With MACE-MPA-0 (machine-learned potential), we obtain for La3CuSnSe7 (lanthanum copper tin selenide) [P6_3] ((0001) plane strained biaxially by +2.4%, remaining dimensions unchanged) a strain energy of 9.872 meV atom⁻¹ and a mean in-plane stress σ∥ (positive = tensile) of 2.326 GPa.
Calculations on RbCsMgBrCl3 [I4mm] ((001) biaxial strain, ε = +2%) with GGA-PBEsol yield a strain energy of 3.063 meV atom⁻¹ and a mean in-plane stress σ∥ (positive = tensile) of 0.828 GPa.
With GGA-PBEsol, we obtain for ScBiO3 (scandium bismuth oxide) [Cc] ((100) plane strained biaxially by +3%, remaining dimensions unchanged) (remark: doubtful) a strain energy of 15.82 meV atom⁻¹.
With GGA-PBEsol, we obtain for LiIrSe2 (lithium iridium selenide) [R-3m] ((11-20) biaxial strain, ε = +3%) a strain energy of 10.62 meV atom⁻¹ and a mean in-plane stress σ∥ (positive = tensile) of 3.023 GPa.
Calculations on GaAl3SbAs3 [R3m] (-1.2% [1-100] uniaxial strain) with GGA-PBEsol yield a strain energy of 1.089 meV atom⁻¹ and a uniaxial stress σ (positive in tension) of -1.196 GPa.
With WC, we obtain for ordered BaSe0.75Te0.25 [I4/mmm] (ε = +1% along [110], all other strain components zero) a strain energy of 0.578 meV atom⁻¹ and a uniaxial stress σ (positive in tension) of 0.631 GPa.
Calculations on HgB2C8N8 [P-3m1] ((0001) plane strained biaxially by +3%, remaining dimensions unchanged) with PET-MAD-S 1.6+D3(BJ) (machine-learned potential) yield a strain energy of 3.871 meV atom⁻¹ and a mean in-plane stress σ∥ (positive = tensile) of 1.284 GPa.
Calculations on β-cristobalite SiO2 [I-42d] ((110) biaxial strain, ε = +1.5%) with Tersoff (force field) yield a strain energy of 2.324 meV atom⁻¹ and a mean in-plane stress σ∥ (positive = tensile) of 1.569 GPa.